| formula | space group | theory | remark | highest phonon wavenumber at q = 0 (without LO–TO splitting) [cm-1] |
|---|---|---|---|---|
| HgCuAgSiS$_4$ | I$\bar{4}$ | r²SCAN | without LO-TO splitting | 495 |
| LaAg4In | Cmmm | PET-OMAD-S (machine-learned potential) | without LO-TO splitting | 202 |
| Mg$_2$Pb$_3$Se$_2$Te$_3$ | Imm2 | r²SCAN | without LO-TO splitting | 227 |
| ZrHfAsP | P6$_3$mc | GGA-PBEsol | without LO-TO splitting | 389 |